crystal & symmetry & system & functional & result \\
\hline
orthorhombic SnGeN2 & Ima2 & biaxially strained by -3% in the (010) plane & r²SCAN & calculated smallest direct gap 1.531 eV \\
monoclinic Mn2IrCu & C2/m & in the Mn2IrPd lattice & r2SCAN+rVV10 & density of states within about 0.4 eV of the Fermi level 0.645 states/eV per atom; largest spin moment on one atom 3.686 μB \\